Q: What does DFT (r2SCAN) give for a Zn atom (bonded to 3 O; 2.57 Å from the defect) at interstitial H (charge -1; as a hydroxyl; nearest metals Zn at 2.4 Å, Zn at 2.4 Å, Zn at 2.6 Å, Zn at 2.6 Å and Zn at 3.3 Å) in amorphous GaZnO_x (Ga/Zn = 1/5) (remark: such values missed their lab check; a learned potential made the glass; it may ionize in a larger cell; metals trap two of the electrons, and in HSE06 such forms are almost never as stable as charge +1; includes a lasting rearrangement of the glass)?
A: The ⁶⁷Zn quadrupolar coupling constant C_Q is 55.2 MHz and the ηQ is 0.28.

Q: What does r2SCAN+rVV10 give for one Mo atom on free-standing monolayer h-BN with a divacancy (remark: this method missed its lab check)?
A: The binding energy at the global-minimum site with respect to the free atom, positive if bound is 7.58 eV, the transition-state energy for penetration relative to the free atom is -6.34 eV, the formation energy at the most stable site, referenced to bulk Mo is -1.59 eV, the transition-state energy for passing through the sheet, relative to bulk Mo is -0.34 eV, the energy at the most stable site relative to an adatom on the pristine sheet is -7.33 eV and the energy at the top of the pass-through path measured from the adatom state on the pristine monolayer is -6.09 eV.

Q: What does LAK on r2SCAN geometries give for an In atom (bonded to 5 O; 3.74 Å from the defect) at interstitial H (charge -1; as a hydroxyl; nearest metals Ga at 2.5 Å, Ga at 2.7 Å, In at 2.7 Å, Zn at 2.7 Å and Ga at 2.8 Å) in InGaZnO4 (amorphous) (remark: such values missed their lab check, which had only other elements; a learned potential made the glass; it may ionize in a larger cell; metals trap two of the electrons, and in HSE06 such forms are almost never as stable as charge +1; includes a lasting rearrangement of the glass; the sign means little, as η is near 1)?
A: The nuclear quadrupole interaction constant C_Q(¹¹⁵In) is 152 MHz.

Q: What does hybrid DFT (HSE06) give for interstitial H in amorphous In-Zn oxide (In:Zn = 1:1) (remark: a learned potential made the glass; not checked against measurements; only 6 of 28 sites gave a value; in r2SCAN it would probably ionise first at some sites; a larger cell would probably lower r2SCAN's barrier at most sites)?
A: The site-to-site standard deviation of the minimum single-hop barrier from metal-bound H to a hydroxyl, q = -1 is 0.20 eV.

Task: estimate the r2SCAN+rVV10 result for one He atom in amorphous phase of HfSiO4 (diffusion bottleneck of a single cell, in an Hf3Si4O7 ring, centered 1.92 Å from the closest atom of the guest-free glass, closest contact d(He–O) = 2.16 Å) (remark: not checked against measurements; a learned potential made the glass).
Answer: bottleneck energy of the easiest permeation path through the glass, relative to the permeant in vacuum 0.71 eV, percolation barrier for diffusion through the glass, measured from the deepest site 0.76 eV and zero-point energy correction to the permeation barrier 0.07 eV

Q: What does harmonic transition-state theory on optB88-vdW//rev-vdW-DF2 give for the reaction ScI3* → ScI2* + I* on Sc/Si-terminated ScSi(010) (axes c < a < b) (remark: the same calculation in rev-vdW-DF2 missed its lab check on barriers)?
A: The log₁₀ of the forward rate constant kf (s⁻¹) at 200 °C is 4.9, the log₁₀ of the forward rate constant kf (s⁻¹) at 300 °C is 6.2, the log₁₀ of the forward rate constant kf (s⁻¹) at 400 °C is 7.2 and the log10 of the reaction probability per incident gas molecule at 300 °C is 0.0.

Q: What does ωB97M-V/SMD//B3LYP-D4 with no outer waters give for [NiCl2(H2O)4]+ (solvent: water) (S = 1/2 state in an octahedral environment) (remark: spin-contaminated)?
A: The Ni charge in Knizia's intrinsic atomic orbital scheme is 1.35 e, the ⟨q_IAO⟩ of the Cl ligands is -0.37 e, the mean net charge per inner-sphere water molecule in the intrinsic atomic orbital basis is 0.10 e, the IAO charge on the most positive H is 0.439 e and the spin population at the Ni center is 1.75.

Q: What does DFT (r2SCAN) give for an O atom (bonded to 2 In and 1 Ga; 2.55 Å from the defect) at an O vacancy holding one H (charge +1; as H on metal; the missing O was bonded to 3 In and 1 Ga; nearest metals Ga at 1.9 Å, In at 2.2 Å, In at 2.5 Å, In at 2.8 Å and In at 3.2 Å) in amorphous InGaO_x (In/Ga = 1/1) (remark: such values missed their lab check; a learned potential made the glass)?
A: The ¹⁷O quadrupolar coupling constant C_Q is 5.16 MHz and the ηQ is 0.02.